Computed values

Crystal	Symmetry	System	Functional	Remark	Result
the reaction TaF* → Ta* + F* on Al-terminated Al3Ta(110) precovered with 8.6 F per nm²	-	1.4 nm² cell	harmonic transition-state theory on RPBE//rev-vdW-DF2	the surface itself rearranges; the layer rearranges into a higher form than its reference, and a lower one may exist; the barrier may be too high, as the path starts above the reactants' lowest state; the saddle has no imaginary mode on a rigid slab; may be too fast, as any rise to the separated fragments isn't counted	log10 of the forward rate constant in s⁻¹ at 200 °C -15.3; log10 of the forward rate constant in s⁻¹ at 300 °C -10.5; log10 of the forward rate constant in s⁻¹ at 400 °C -7.0
Al(CH3)3* → Al(CH3)2* + CH3* over Al3Sc(111) terminated by Al and Sc, Cl precoverage 8.6 nm⁻²	-	1.16 nm² of surface per periodic cell	RPBE//rev-vdW-DF2	this method puts whole depositions too far uphill; the layer rearranges into a higher form than its reference, and a lower one may exist	ΔEr (each adsorbed species calculated separately) -0.27 eV
gallium zinc oxide (amorphous, 1 Ga per 2 Zn)	-	Ga atom (neighbours O at 1.83, 1.84, 1.87 and 1.89 Å; nearest metal Zn at 3.08 Å; 1.97 Å from the defect) at an O vacancy (charge +2; the missing O was bonded to 1 Ga and 2 Zn; nearest metals Zn at 2.0 Å, Ga at 2.0 Å, Zn at 2.2 Å, Ga at 3.2 Å and Zn at 3.2 Å)	r2SCAN	such values missed their lab check; a learned potential made the glass; includes a lasting rearrangement of the glass	nuclear quadrupole coupling constant C_Q of ⁷¹Ga -13.4 MHz; EFG asymmetry parameter η 0.79
bulk La2O3	P-3m1	etch reaction 1/2 La2O3(s) + 3 HCl(g) + 2 NH3(g) → LaCl3(NH3)2(g) + 1.5 H2O(g)	ωB97M-V//r2SCAN+rVV10	only r2SCAN+rVV10 has a lab check's verdict	net reaction energy per atom removed -1.70 eV
Ga–Sb bond cleavage in Ga(OH)2(H2O)-SbH2 (a cluster model of GaSb) by HBr in aqueous solution	-	route starting with metal binding of the new group, in 1 M pre-associated etchant with 3 extra explicit solvent waters	ωB97M-V/SMD//B3LYP-D4	this method missed its lab check; includes the metal's uptake of water; the metal may hold too few waters	E_elec(PC) rel. to isolated reactants -74.8 kJ mol⁻¹
Ru(0001) with 1.0 I/nm² on the terrace	-	etch step *Ru + *I → RuI(g) (the Ru is an adatom, and takes I from the terrace), simulation cell with a 1.01 nm² cross-section parallel to the surface	RPBE//r2SCAN+rVV10	not checked against measurements; its electronic state is in doubt; the products lie above the transition state; the saddle covers only part of the step	energy barrier 0.15 eV
indium zinc oxide (amorphous, 2 In per 1 Zn)	-	O atom (bonded to 4 In; 3.75 Å from the defect) at an O vacancy (charge +2; the missing O was bonded to 3 In; nearest metals In at 2.0 Å, In at 2.0 Å, In at 2.2 Å, In at 3.4 Å and In at 3.4 Å)	HSE06 on r2SCAN geometries	such values missed their lab check; a learned potential made the glass; the sign means little, as η is near 1	¹⁷O quadrupole coupling constant (C_Q) 2.54 MHz
hexagonal gallium mononitride	-	Ga-site Be, charge -1, C3v symmetry, local vibrational mode: the 2nd highest of 2, in a phonon gap	r2SCAN	its lab check passed, but had no case like this	harmonic ¹⁴N → ¹⁵N isotope shift for an N atom 1.83 Å from the defect Be atom -5.2 cm^-1
CO adsorbed on bare tetragonal SrTiO3(001), TiO2-ended	-	coverage 0.83 per nm², intact	r2SCAN+rVV10	the gap nearly closes, so it's sensitive to the cell and method; the real surface's reconstruction is left out; a bond of the surface opens	q_ads (Bader, net) 1.11 e; vacuum level shift upon adsorption 0.17 eV; absolute value of the Hirshfeld magnetic moment on the adsorbate 0.00 μB
C substituting for Si at the coincidence interface of C54 TiSi2(001) with N-terminated wurtzite AlN(000-1)	-	most favourable site, one solute atom every 0.79 nm², surface cells coinciding 4:9, rotation angle 0.1°, AlN strained 2.5%/1.9%, a-shortest, c-longest axis setting	r2SCAN	an idealized interface, with no sites tried inside the AlN; a lower, rearranged form isn't counted	shortest C-Si distance from the solute 1.94 Å; shortest C-Ti distance from the solute 2.07 Å; Bader partial charge of the C impurity atom -1.93 e; atomic volume of the C solute (Voronoi) 11.1 Å3
hydroxylated anatase TiO2(001) surface (4.7 terminal OH/nm²)	-	Zr atom (in C8H26N4Zr; bonded to 4 N, and to 2 O of the surface) of reacted Zr(NMe2)4 (turned into C8H26N4Zr (with H2 from the slab, on O)), adsorbate coverage of 0.78 per nm²	r2SCAN ΔSCF on r2SCAN+rVV10 geometries	its lab check passed, but had no case like this; the real surface's full reconstruction is left out; its calibration, in a metal, may not carry over; other products may be lower; less sure for a transition metal in a compound	Zr 3d5/2 core-level binding energy (CLBE, from the surface's pre-adsorption vacuum level, aligned to one measured peak) 186.58 eV
reaction [Pb(H2O)6]²⁺ + Br⁻ ⇌ [PbBr(H2O)4]⁺ + 2 H2O in aqueous solution	-	-	ωB97M-V/C-PCM//B3LYP-D4 with no outer waters	the same calculation in ωB97M-V/SMD missed its lab check	decadic logarithm of the complexation constant at 25 °C 7.3
MgZnO2 (Pmc21) with In on 12.5% of the Zn sites (2.6×10²¹ cm⁻³)	-	ordered alloy, periodic array of neutral dopants, at the undoped r2SCAN lattice, no spin-orbit coupling	LAK on r2SCAN geometries	the same calculation in HSE06 missed its lab check	optical bandgap increase with EF raised rigidly in the undoped host bands to give the same electron count 1.577 eV; Drude effective mass of the dopant-free host with as many conduction electrons, modelled with rigid bands 0.596 mₑ; unscreened plasma frequency ħω_p (rigid-band model of the undoped host, same electron density) 2.47 eV
α-quartz silicon(IV) oxide	P3_221	Si-site Hf next to a K interstitial defect, charge +1, atom: Hf with 4 O at 1.91 to 1.97 Å, part of the defect	PBEsol ΔSCF on r2SCAN geometries	such values missed their lab check, which had only other elements; the frozen core may make Hf's shifts 10 to 20% too large	Hf 4f core-level shift with respect to Hf_Si in the 0 charge state 0.84 eV
gas-phase ligand exchange Hf(N(CH3)2)3Cp + SiH2Cl2 → Hf(N(CH3)2)2CpCl + SiH2ClN(CH3)2	-	-	ωB97M-V//ωB97X-D3(BJ)	not checked against measurements	activation enthalpy at 298 K relative to the separated reactants on the singlet surface -4.4 kJ mol⁻¹
ordered In0.25Al0.75P	P-43m	Al-site W, atomically ordered alloy	r2SCAN	-	nearest-neighbour W–P distance, charge state +2 2.35 Å; displacement of W from the lattice site in charge state +2 0.01 Å; nearest-neighbour W–P distance, charge state +1 2.38 Å; displacement of W from the lattice site in charge state +1 0.01 Å
H-Ge(100) surface (2×1, 1 H on each dimer atom)	-	etch step (*Ge)Ge(OH)3 + H2O(g) + NH3(g) → *GeH + Ge(OH)4(g) + NH3(g) (H2O breaking the last Ge-Ge back bond, with NH3 as the proton's relay; once the site has reacted with 2 H2O), computational cell spanning 1.28 nm² in the surface plane	transition-state theory on RPBE//r2SCAN+rVV10	r2SCAN+rVV10 missed its lab check on barriers; this method's largest rise lies between other states	log10 of the rate constant in s⁻¹ for passage from the adsorbed state through the TS at 25 °C 5.3; log10 of the rate constant in s⁻¹ for passage from the adsorbed state through the TS at 250 °C 9.0; log10 of the rate constant in s⁻¹ for passage from the adsorbed state through the TS at 600 °C 11.1
monoclinic hafnium dioxide	P2_1/c	Hf-site Ca next to an O vacancy, O sublattice position coordinated by 3 Hf atoms, mean separation 2.08 Å, total spin magnetization 0 μB (charge state 0), 1 μB (charge state -1), metastable state of the -1 defect	HSE06	such energies were too low in their lab check	vertical absorption energy for exciting an electron from the defect at charge -1 to the conduction band 2.69 eV
t-phase (P42/nmc) Hf0.5Zr0.5O2 with Al and Gd dopants on 3.12% and 3.12% of the cation sites and compensating vacancies on 1.56% of the O sublattice	-	0 GPa, Hf15Zr15AlGdO63 quasirandom supercell, single configuration	PBEsol	the same calculation in r2SCAN+rVV10 missed its lab check; the tetragonal cell is distorted, and is tetragonal only on average; functionals disagree widely	average clamped static dielectric constant 46.1; lowest principal static κ at fixed strain 20.6; intermediate principal value of the clamped static dielectric tensor 44.1; highest principal static k value at fixed strain 73.7
indium gallium oxide (amorphous, 1 In per 5 Ga)	-	O atom (bonded to 3 Ga at 1.81 to 1.95 Å), pristine, quenched model 4	r2SCAN	such values missed their lab check; a learned potential made the glass	¹⁷O quadrupole coupling constant (C_Q) 4.75 MHz; EFG asymmetry parameter η 0.60
a-InGaZnO4 at a low density of 5.24 g/cm³	-	O atom (neighbours Ga at 1.84 Å (which has 4 O), Ga at 1.97 Å (5 O), Zn at 2.03 Å (5 O), In at 2.64 Å (5 O); 2.25 Å from the defect) at an O vacancy (charge +2; the missing O was bonded to 1 In and 2 Ga; nearest metals Ga at 2.0 Å, In at 2.6 Å, Zn at 2.8 Å, Ga at 2.8 Å and Ga at 3.2 Å)	r2SCAN	not checked against measurements; a learned potential made the glass; includes a lasting rearrangement of the glass; without the cell's charged background, about 0.2 eV higher per unit of positive charge; with the core hole its sign may differ	initial-state O 1s binding energy relative to the average for oxygen in the defect-free film -0.16 eV; initial-state contribution to the O 1s binding energy shift, referenced to the same atom with no defect present 0.34 eV
wurtzite aluminium nitride	P6_3mc	Al-site Ga next to Al-site Y, charge +1, spin 1/2, about C1 symmetry, nucleus: N with 3 Al at 1.88 to 1.90 Å and 1 Ga at 1.90 Å, 2.85 Å from the atom with the most spin	r2SCAN on HSE06 geometries	in a test radical the isotropic part was over 25% off the all-electron value	¹⁴N Fermi contact hyperfine constant 4.23 MHz; ¹⁴N anisotropic hyperfine constant b (A∥ = a + 2b) 4.40 MHz
3C-carborundum	F-43m	Si-site vanadium, 3C polytype, charge -1, spin 1, about Td symmetry, nucleus: Si with 4 C at 1.88 to 1.89 Å, 4.35 Å from the atom with the most spin, mean of 6 alike	DD-PBE0 on HSE06 geometries	-	local spin population from Voronoi analysis 0.000 electrons
AlN (wurtzite), Li content 8.33% and V content 8.33% of cation sites	-	no applied stress, one quasirandom Al40Li4V4N48 supercell, single-domain homogeneous reversal by way of the h-BN-type structure	r2SCAN	not checked against measurements; a structure has almost no gap, so the k-mesh may be too coarse	activation barrier for ferroelectric switching 92.4 meV per formula unit; relative energy of the reversed state (initial state = 0, dopants not redistributed) -7.1 meV per formula unit
CN on the Al-terminated (10-11) surface of Ni2Al3	-	-	rev-vdW-DF2	this method missed its lab check	energy of formation from CH4(g), NH3(g) and H2(g) 1.66 eV
Cu(hfac)2 adsorbed on Al/Cu-terminated θ-CuAl2(101)	-	hfac: hexafluoroacetylacetonate	detailed balance with unit sticking on rev-vdW-DF2	this method missed its lab check on binding energies; a bond is so stretched that an adsorbate may be little more than its pieces; some starts fell apart, so it may be short-lived	common logarithm of the desorption rate coefficient k_des in s⁻¹ at 200 °C -22.5; common logarithm of the desorption rate coefficient k_des in s⁻¹ at 300 °C -15.4; common logarithm of the desorption rate coefficient k_des in s⁻¹ at 400 °C -10.5
TaH2Cp2 adsorbed on N-terminated ε-TaN(10-11)	-	-	rev-vdW-DF2	this method missed its lab check; an adsorbate's ring lies on the surface, and has nearly left its metal	formation energy relative to Ta(s), CH4(g) and H2(g) 7.06 eV
reaction Al(CH3)2Cl* → Al(CH3)Cl* + CH3* on Al-terminated RuAl(100) precovered with 2.5 (EtCp) per nm²	-	1.61 nm² of surface per periodic cell	RPBE//rev-vdW-DF2	the barrier may be too high, as the path starts above the reactants' lowest state; the saddle has no imaginary mode on a rigid slab; the layer rearranges into a higher form than its reference, and a lower one may exist; the search may have missed a lower arrangement of the layer; the clean surface's cell may differ in width	transition-state destabilisation relative to the clean surface, both energies referenced to the gas (positive = less stable) 2.23 eV
reaction Ni(acac)* + H* → Ni* + Hacac* on Al-terminated NiAl(100)	-	Hacac: acetylacetone (enol), acac: acetylacetonate	harmonic transition-state theory on r2SCAN+rVV10//rev-vdW-DF2	the same calculation in rev-vdW-DF2 missed its lab check on barriers; the saddle is only one stage's, and another may be higher; DFT didn't follow the whole path; an earlier saddle may be higher	log₁₀(k1/s⁻¹), forward step, per site with θ = 1 for each adsorbed reactant, T = 200 °C -8.7; log₁₀(k1/s⁻¹), forward step, per site with θ = 1 for each adsorbed reactant, T = 300 °C -5.0; log₁₀(k1/s⁻¹), forward step, per site with θ = 1 for each adsorbed reactant, T = 400 °C -2.4; log10 of the backward rate constant in site⁻¹ s⁻¹ at 300 °C and unit coverages 0.8
P GB diffusion in fcc Rh (along the Σ7 (321)[-111] symmetric tilt GB)	-	-	PBEsol	the same calculation in r2SCAN missed its lab check	sum of migration energy along [-111] and any defect formation energy 1.95 eV; sum of migration energy along [1-45] and any defect formation energy 2.14 eV; minimum activation energy over directions, referenced to bulk diffusion -0.56 eV; difference between grain-boundary and bulk activation energies plus segregation energy (lowest-barrier direction) -2.21 eV
HfO2 in the antipolar Pbca structure with a cation-site Sn doping level of 6.25%	-	epitaxially strained to the (111) plane of the polar phase at -2% biaxial strain, in its own lowest-energy orientation, single Hf30Sn2O64 SQS	HSE06 on r2SCAN+rVV10 geometries	not checked against measurements	theoretical bandgap energy (counting any defect levels) 5.8 eV
Mo3Al intermetallic	Pm-3n	Mo-site Ta	optB86b-vdW on r2SCAN geometries	not checked against measurements	heat of solution of tantalum (references: bulk Ta and bulk Mo) -0.10 eV